| Crystal | Symmetry | Case | Functional | Remark | Result |
|---|---|---|---|---|---|
| aqueous Ga-N bond-breaking reaction between HCl and the [Ga(OH)₃-NH₂]⁻ cluster model of GaN in caustic solution | - | 3 extra explicit H2O, [preassociated etchant] = 1 M, via initial coordination of the entering group to the metal | ωB97M-V/SMD//B3LYP-D4 | this method missed its lab check; the change with temperature is unreliable; the metal has fewer neighbors than in many solids, so may react far more easily than its film; the metal may hold too few waters; ωB97M-V's barriers on metals are below measured ones | ΔG‡ at 80 °C (maximum rise in G from the reactants or any prior minimum) 31.4 kJ/mol; log₁₀(k_TST/s⁻¹) per bond (80 °C, [preassociated etchant] = 1 M) 8.2 |
| single Ru adatom on the Cu_0.75Mo_0.25 top layer of Cu(100) | - | - | PBEsol | the added element's arrangement is assumed | exchange-reaction energy with a surface atom -0.913 eV |
| amorphous InGaZnO4 (cooled at 270 K/ps) | - | O atom (bonded to 1 In, 1 Ga and 2 Zn; 2.70 Å from the defect) at an O vacancy holding one H (charge -1; as H on metal; the missing O was bonded to 2 In and 2 Zn; nearest metals Zn at 1.8 Å, In at 2.1 Å, Zn at 2.1 Å, In at 2.4 Å and Ga at 3.3 Å) | LAK on r²SCAN geometries | such values missed their lab check; a learned potential made the glass; it may ionize in a larger cell; metals trap two of the electrons, and in HSE06 such forms are almost never as stable as charge +1 | electric quadrupole coupling constant C_Q of the O-17 nucleus 4.36 MHz |
| pyridine adsorbed on a free monolayer of WS2 | - | coverage 0.72 per nm², intact | r²SCAN+rVV10 in VASP | not checked against measurements | adsorbate binding energy Eb (more negative = stronger binding) -0.48 eV |
| amorphous Ta2O5 with 4.7 OH per nm² | - | reaction O-H* + Ru(EtCp)2 → O-Ru(EtCp)* + EtCpH (Ru(EtCp)2 = bis(ethylcyclopentadienyl)ruthenium) at a full inhibitor layer of trimethoxy(propyl)silane (bound by Si(nPr)(OMe)3 + H* → SiC5H13O2* + CH4O; 1.6 per nm²), 1.27 nm² cell | rev-vdW-DF2//r²SCAN+rVV10 | not checked against measurements; one patch of a glass that a learned potential made; the slab has a lower form | energy change of reaction from isolated reactants to adsorbed products 0.93 eV |
| reaction SiH₄* + Cl* → SiH₃* + HCl* on the W(110) surface | - | - | optB88-vdW//rev-vdW-DF2 | not checked against measurements | ΔE_rxn (species adsorbed separately) 1.97 eV |
| hexagonal La₂O₃ | P-3m1 | Wᵢ defect, in the most stable geometry along its diffusion pathway | HSE06 | not checked against measurements | relaxation volume ΔV_rel of the +2 charge state, Fermi energy at the valence band edge 8.4 Å3; ΔV_rel (q = +2, EF = EC) 10.1 Å3 |
| hydroxylated (101) face of α-cristobalite (SiO₂) bearing 4.9 Q³ silanols per nm² | - | etch step (*O)2TiF2 + HCl(g) → (*O)TiClF2 + *OH (HCl breaking the Ti-O back bond; once the site has reacted with 1 HF; Ti in place of the reacting Si atom; the site also has a dative bond to *OH), periodic slab with a lateral area of 1.63 nm² | r²SCAN+rVV10 | - | highest occupied level of the slab relative to the vacuum level before reaction -8.30 eV; LUMO level of the slab before the etch step (E_vac = 0) -3.74 eV; μ⊥(products adsorbed) − μ⊥(initial surface) per cell, positive toward the vacuum 0.18 e Å |
| polar orthorhombic (Pca21) ZrO2 with Al on 3.12% of the cation sites and F on 1.56% of the anion sites | - | stress-free, one quasi-random Zr31AlO63F cell | r²SCAN+rVV10 | not checked against measurements | average high-frequency dielectric constant ε∞ 4.97 |
| α-Al₂O₃(0001) slab with a fluorinated surface holding 10.2 F per nm² | - | reaction Al* + 3 F* + 3 Zn(C2H5)2(g) → Al vacancy + Al(C2H5)3(g) + 3 ZnF(C2H5)(g) at a top Al atom (originally bonded to 3 F and 3 O), for a reconstructed variant of the surface, lateral cell area 1.37 nm² | RPBE//r²SCAN+rVV10 | r2SCAN+rVV10 missed its lab check on which materials etch; the starting site has a lower form; the surface has many rebuilt forms, and lower ones may exist | overall reaction energy, normalized per atom removed 4.99 eV |
| H-covered GaN(0001) | - | reaction Mg(C5H5)2(g) + H* → MgC5H5* + C5H6(g) (exchange with a surface group; the molecule's C atom bonds to the surface group's H atom, and the rest of the molecule stays on the surface) at a surface Ga atom, H on three top atoms in four, 1.05 nm² cell | rev-vdW-DF2//r²SCAN+rVV10 | not checked against measurements; other bonds change too | effective energy barrier including the desorption step (largest climb from any state to any later state) 1.74 eV |
| cubic CaF₂ | - | Ti_Ca defect | r²SCAN with HSE06 band edges | this method missed its lab check on levels | ZPL (e⁻ capture at q = +2) 5.67 eV; Franck-Condon shift dFC for capture of an electron by a center of charge +2 1.93 eV; average vibrational quantum for electron capture by a centre of charge +2 54 meV; Huang–Rhys factor (lower bound) for electron capture in the +2 charge state 35.5; classical barrier for nonradiative electron capture in the +2 charge state 1.81 eV; FWHM at 300 K of the luminescence from electron capture by a centre of charge +2 0.86 eV |
| amorphous In-Ga-Zn oxide (In:Ga:Zn = 4:2:3) | - | Zn atom (bonded to 5 O; 3.88 Å from the defect) at interstitial H (charge -1; as H on metal; nearest metals In at 1.7 Å, In at 2.1 Å, Zn at 2.9 Å, Ga at 3.0 Å and In at 3.1 Å) | LAK on r²SCAN geometries | such values missed their lab check; a learned potential made the glass; usually not the lowest form at this charge | C_Q(⁶⁷Zn) -10.3 MHz |
| cubic O₃Y₂ | Ia-3 | (Oᵢ + Oᵢ) complex, in the q = 0 charge state | r2SCAN | - | Q_Y (Bader, single atom at r = 2.5 Å from the defect centre) 2.21 e; Q_O (Bader, single atom at r = 3.2 Å from the defect centre) -1.46 e; Q_Y (Bader, single atom at r = 3.4 Å from the defect centre) 2.19 e; Q_O (Bader, single atom at r = 3.7 Å from the defect centre) -1.45 e; mean Bader charge per atom for 2 O atoms lying 3.8 Å from the defect center -1.45 e; Q_Y (Bader, single atom at r = 3.8 Å from the defect centre) 2.21 e |
| Al,Ti-codoped polar orthorhombic (Pca2_1) HfO₂ with Al on 6.25% and Ti on 3.12% of the cation sites and compensating vacancies on 1.56% of the O sites | - | cell and ions relaxed to zero stress, single Hf₂₉Al₂TiO₆₃ SQS cell, single-domain state, 1 along the long axis, 3 along P measured from the fluorite phase | r2SCAN | not checked against measurements | elastic constant C44 73 GPa; elastic constant C55 45 GPa; elastic constant C66 98 GPa |
| single layer of SnS-type GeS | - | at +2% biaxial strain, in a form with the polar displacement turned along the zigzag axis, on the polar form's lattice | PBEsol | not checked against measurements | energy difference ΔE relative to the polar phase 124.57 meV per 4-atom cell |
| Si(CH₃)₃ + H₂O abstraction channel of the gas-phase SiH(CH₃)₃ + OH reaction | - | - | CCSD(T)//ωB97X-D3(BJ) | - | ΔH_rxn at 298 K -99.2 kJ/mol |
| Rh | Fm-3m | O–vacancy complex, O coordinated by 3 Rh, vacancy formation energy included, O from H₂O releasing H₂ | RPBE on rescaled r²SCAN geometries | not checked against measurements | solution energy without ZPE correction 4.00 eV; ZPE-corrected solution energy (ZPE from r2SCAN) 3.78 eV |
| freestanding ZrO₂ membrane with (110) faces and 6 cation layers, derived from the tetragonal P42/nmc polymorph | - | indexing cell 3.6 Å × 3.6 Å × 5.2 Å, NH₃ uptake of 1 per 26 Å² per side | one-shot HSE06 on r²SCAN+rVV10 orbitals and geometries | not checked against measurements; it may have no barrier to the lower form; sensitive to the arrangement of H; only metastable; the k-mesh can miss a band edge | EEA from the bulk CB edge on the high-vacuum-level side of the film 1.65 eV; depth of the bulk conduction band minimum below vacuum on the lower-vacuum-level side 1.60 eV |
| 4H-CSi | - | F_C defect, C k-site, spin moment 1 μB at q = 0, 0 μB at q = -1, not the ground-state structure at q = -1 but a metastable one | HISS | such values missed their lab check | E_opt (vertical), electron photoionization to the conduction band from charge -1 0.76 eV; photon energy of vertical emission on hole capture at charge -1, if radiative 2.92 eV |
| zinc-blende SZn | - | As_S defect | HSE06 | a charge may not be stable; not checked against measurements | q_max (stable charge states) 2 e |
| the reaction CH3CH(CH3)NCCHNC(CH3)CH3* → CH3CH(CH3)NCCHN* + CH3CCH3* on Co/Si-terminated CoSi(100) | - | - | rev-vdW-DF2 | this method missed its lab check | barrier height from the adsorbed reactant to the transition state 1.30 eV; ETS relative to the gas-phase reactant -2.34 eV |
| a 6-atom Ag cluster on Al(111) | - | lowest form found, unreacted with the surface | r²SCAN+rVV10 | this method missed its lab check; a larger cell may hold a lower, longer shape | energy released per atom when isolated adatoms aggregate into the cluster (positive if exothermic) 0.40 eV; binding energy of one atom to the rest of the adsorbed cluster, relative to an isolated adatom (positive if bound) 0.62 eV; E/atom above the bulk metal 0.37 eV; E_bind per atom, free-atom reference (positive = stable) 2.80 eV; fragmentation energy into adsorbed clusters of 4 and 2 atoms 0.86 eV; fragmentation energy into adsorbed clusters of 3 and 3 atoms 0.79 eV |
| Mg on Ga's site near the interface of amorphous SiO2 on amorphous InGaZnO4 (model 2) | - | 3.9 Å into the amorphous InGaZnO4 from interface 1 | HISS | one site in one model; a metastable level in HSE06; the same calculation in HSE06 missed its lab check | E(+1/0) − EV, with EV of amorphous InGaZnO₄ 2.22 eV; E(0/-1) − EV, with EV of amorphous InGaZnO₄ 1.46 eV |